r²SCAN gives Pd9Au2Bi4 in P-3m1 a mean net atomic charge of Pd from Bader analysis of -0.20 e, a mean net atomic charge of Au from Bader analysis of -0.36 e and a mean net atomic charge of Bi from Bader analysis of 0.64 e. r²SCAN gives Ba6NiAg in P-31c a mean net atomic charge of Ba from Bader analysis of 0.61 e, a mean net atomic charge of Ni from Bader analysis of -1.99 e and a mean net atomic charge of Ag from Bader analysis of -1.66 e. r²SCAN predicts that Y5AlSi5 in Cmcm has a mean net atomic charge of Y from Bader analysis of 1.52 e, a mean net atomic charge of Al from Bader analysis of 0.58 e and a mean net atomic charge of Si from Bader analysis of -1.63 e. r2SCAN+rVV10 gives Ba6Te3SI2 in C2/m a mean net atomic charge of Ba from Bader analysis of 1.32 e, a mean net atomic charge of Te from Bader analysis of -1.49 e, a mean net atomic charge of S from Bader analysis of -1.57 e and a mean net atomic charge of I from Bader analysis of -0.92 e. r²SCAN predicts that ZrIrP in P21/m has a mean net atomic charge of Zr from Bader analysis of 1.70 e, a mean net atomic charge of Ir from Bader analysis of -0.85 e and a mean net atomic charge of P from Bader analysis of -0.84 e. r²SCAN predicts that RuZn4 in I4/m has a mean net atomic charge of Ru from Bader analysis of -0.63 e and a mean net atomic charge of Zn from Bader analysis of 0.16 e. r²SCAN gives Sc3ZrO in Cm a mean net atomic charge of Sc from Bader analysis of 1.06 e, a mean net atomic charge of Zr from Bader analysis of -1.65 e and a mean net atomic charge of O from Bader analysis of -1.54 e. r²SCAN predicts that Mn7SnN2 in P4/mmm has a mean net atomic charge of Mn from Bader analysis of 0.57 e, a mean net atomic charge of Sn from Bader analysis of -0.72 e and a mean net atomic charge of N from Bader analysis of -1.65 e. r2SCAN+U gives LiFe(PO4)(OH) in P-1 a mean net atomic charge of Li from Bader analysis of 0.91 e, a mean net atomic charge of Fe from Bader analysis of 2.04 e, a mean net atomic charge of H from Bader analysis of 0.61 e, a mean net atomic charge of P from Bader analysis of 3.88 e and a mean net atomic charge of O from Bader analysis of -1.49 e. r²SCAN gives Ta4VMo5 in P4/mmm a mean net atomic charge of Ta from Bader analysis of 0.55 e, a mean net atomic charge of V from Bader analysis of 0.67 e and a mean net atomic charge of Mo from Bader analysis of -0.58 e. r²SCAN predicts that Fe5Co3 in P2/m has a mean net atomic charge of Fe from Bader analysis of 0.14 e and a mean net atomic charge of Co from Bader analysis of -0.24 e. r2SCAN+rVV10 gives Cs3Sc3ZrS8 in R-3m a mean net atomic charge of Cs from Bader analysis of 0.80 e, a mean net atomic charge of Sc from Bader analysis of 1.89 e, a mean net atomic charge of Zr from Bader analysis of 2.23 e and a mean net atomic charge of S from Bader analysis of -1.29 e. r2SCAN+rVV10 predicts that GeAs2Se4 in R-3m has a mean net atomic charge of Ge from Bader analysis of 0.73 e, a mean net atomic charge of As from Bader analysis of 0.60 e and a mean net atomic charge of Se from Bader analysis of -0.48 e. r²SCAN predicts that Ca2CuP in P21/m has a mean net atomic charge of Ca from Bader analysis of 1.36 e, a mean net atomic charge of Cu from Bader analysis of -0.96 e and a mean net atomic charge of P from Bader analysis of -1.75 e. r²SCAN gives Ca2LaIr2 in Immm a mean net atomic charge of Ca from Bader analysis of 1.33 e, a mean net atomic charge of La from Bader analysis of 1.09 e and a mean net atomic charge of Ir from Bader analysis of -1.87 e. r²SCAN gives Nb6MoNi in I4/mmm a mean net atomic charge of Nb from Bader analysis of 0.26 e, a mean net atomic charge of Mo from Bader analysis of -0.70 e and a mean net atomic charge of Ni from Bader analysis of -0.89 e. r2SCAN+rVV10 gives Y5Bi4S in I4/m a mean net atomic charge of Y from Bader analysis of 1.71 e, a mean net atomic charge of Bi from Bader analysis of -1.74 e and a mean net atomic charge of S from Bader analysis of -1.59 e. r²SCAN gives LaCo3Si2 in P6/mmm a mean net atomic charge of La from Bader analysis of 1.46 e, a mean net atomic charge of Co from Bader analysis of -0.53 e and a mean net atomic charge of Si from Bader analysis of 0.07 e. r2SCAN+rVV10 predicts that Tl3PaPu2Se6 in C2/m has a mean net atomic charge of Tl from Bader analysis of 0.55 e, a mean net atomic charge of Pa from Bader analysis of 2.04 e, a mean net atomic charge of Pu from Bader analysis of 1.60 e and a mean net atomic charge of Se from Bader analysis of -1.15 e. r²SCAN gives Ta2NbMo2 in C2/m a mean net atomic charge of Ta from Bader analysis of 0.31 e, a mean net atomic charge of Nb from Bader analysis of 0.44 e and a mean net atomic charge of Mo from Bader analysis of -0.53 e. r²SCAN gives Y4Ni4Bi3Sb5 in P-4m2 a mean net atomic charge of Y from Bader analysis of 1.68 e, a mean net atomic charge of Ni from Bader analysis of -0.43 e, a mean net atomic charge of Bi from Bader analysis of -0.51 e and a mean net atomic charge of Sb from Bader analysis of -0.69 e. r²SCAN gives V6WMo5 in Immm a mean net atomic charge of V from Bader analysis of 0.66 e, a mean net atomic charge of W from Bader analysis of -0.92 e and a mean net atomic charge of Mo from Bader analysis of -0.61 e. r2SCAN+rVV10 gives RbAg2Sc3Te6 in C2/m a mean net atomic charge of Rb from Bader analysis of 0.84 e, a mean net atomic charge of Ag from Bader analysis of 0.07 e, a mean net atomic charge of Sc from Bader analysis of 1.69 e and a mean net atomic charge of Te from Bader analysis of -1.01 e. r²SCAN gives Nb2WFe in P4/mmm a mean net atomic charge of Nb from Bader analysis of 0.71 e, a mean net atomic charge of W from Bader analysis of -0.75 e and a mean net atomic charge of Fe from Bader analysis of -0.67 e.